Calculations on the (010) face of Co2YLa (Amm2, orthorhombic) (8.0 Å film) with PBEsol yield a DOS near E_F (about ±0.2 eV) of 0.946 states/eV per atom.
Calculations on the (100) face of TiZrGeSi3 (C2, monoclinic) (8.7 Å film) with r2SCAN yield a DOS near E_F (about ±0.2 eV) of 0.447 states/eV per atom.
With vdW-DF3-opt1, we obtain for the (100) face of AlCuBaSi2 (I-4m2, tetragonal) (6.5 Å film) (remark: doubtful: the average over energy may be far from the value at the Fermi level itself, and can even change the other way) a DOS near E_F (about ±0.2 eV) of 0.420 states/eV per atom.
With HSE06, we obtain for the (001) face of CoMoGe (Pnma, orthorhombic) (13.9 Å film) a DOS near E_F (about ±0.2 eV) of 0.509 states/eV per atom.
Calculations on the (101) face of PdNb2 (I4/mcm, tetragonal) (9.9 Å film) with PBEsol yield a DOS near E_F (about ±0.2 eV) of 1.184 states/eV per atom.
With PBEsol, we obtain for Al2Fe3 (Fdd2, orthorhombic) a DOS near E_F (about ±0.2 eV) of 0.776 states/eV per atom, a spin polarization near the Fermi level of -36.70 % and a maximum local spin moment of 2.085 Bohr magnetons.
With r2SCAN, we obtain for a (100) film of InAgCa2 (about 10 Å thick ({110} on the underlying cubic axes)) (remark: doubtful) a DOS near E_F (about ±0.2 eV) of 0.664 states/eV per atom.
Calculations on Al2ZnTi3 (P4/mmm, tetragonal) with vdW-DF-cx yield a DOS near E_F (about ±0.2 eV) of 0.932 states/eV per atom.
With r²SCAN+SOC, we obtain for the (100) face of Nb2Ta2Ti (C2/m, monoclinic) (13.4 Å film) a DOS near E_F (about ±0.2 eV) of 1.265 states/eV per atom.
With PBEsol, we obtain for the (11-20) surface of Ca2Ni3CuSi2 (P3m1) (9.9 Å film) a DOS near E_F (about ±0.2 eV) of 0.601 states/eV per atom.
With PBEsol, we obtain for the (100) face of UBaTe4 (C2/m, monoclinic) (12.3 Å film) a DOS near E_F (about ±0.2 eV) of 1.237 states/eV per atom and a spin polarization near the Fermi level of 89.51 %.
With MS-B86bl, we obtain for the (101) surface of Hf2Ge (I4/mcm) (10.2 Å film) a DOS near E_F (about ±0.2 eV) of 0.630 states/eV per atom.
With r2SCAN, we obtain for the (101) surface of Ag5Cu2 (I4/mmm) (11.3 Å film) a DOS near E_F (about ±0.2 eV) of 0.266 states/eV per atom.
With HISS, we obtain for the (100) face of NiCu2AsS4 (I-42m, tetragonal) (5.2 Å film) a DOS near E_F (about ±0.2 eV) of 0.215 states/eV per atom.
Calculations on the (100) surface of Ca2MgPd2 (Immm) (8.6 Å film) with vdW-DF-cx yield a DOS near E_F (about ±0.2 eV) of 0.495 states/eV per atom.
Calculations on the (0001) face of Cd3Gd (P63/mmc, hexagonal) (4.9 Å film) with HSE06 yield a DOS near E_F (about ±0.2 eV) of 0.483 states/eV per atom, a spin polarization near the Fermi level of 14.60 % and a maximum local spin moment of 7.453 Bohr magnetons.